With hybrid DFT (HSE06), we obtain for monoclinic BiFO4W [C2/m] a calculated direct band gap of 5.51 eV, a calculated electronic band gap Eg with SOC included of 4.77 eV and a calculated smallest direct gap including spin–orbit coupling (SOC) of 4.88 eV.
Calculations on monoclinic C14H8N2 [C2/c] with hybrid DFT (HSE06) yield a calculated direct band gap of 3.87 eV and a calculated electronic band gap Eg with SOC included of 3.66 eV.
With r2SCAN+rVV10, we obtain for tetragonal Ba5PtSe4 [I4/mmm] a calculated direct band gap of 1.71 eV and a calculated electronic band gap Eg with SOC included of 1.40 eV.
With r2SCAN+rVV10, we obtain for Rb2Pt3Te4 [Fmmm] a calculated direct band gap of 1.07 eV and a calculated electronic band gap Eg with SOC included of 0.84 eV.
With hybrid DFT (HSE06), we obtain for monoclinic CCoF5O3Sr2 [P2_1/c] a calculated direct band gap of 4.64 eV and a calculated electronic band gap Eg with SOC included of 4.61 eV.
With hybrid DFT (HSE06), we obtain for monoclinic IO8P2Rb [C2/m] a calculated direct band gap of 3.95 eV, a calculated electronic band gap Eg with SOC included of 3.40 eV and a calculated smallest direct gap including spin–orbit coupling (SOC) of 3.61 eV.
With hybrid DFT (HSE06), we obtain for C26H32Cl2N4NiO2 [P-1] a calculated direct band gap of 4.24 eV.
With hybrid DFT (HSE06), we obtain for rhombohedral I2SiY2 [R-3m] a calculated direct band gap of 0.90 eV, a calculated electronic band gap Eg with SOC included of 0.37 eV and a calculated smallest direct gap including spin–orbit coupling (SOC) of 0.90 eV.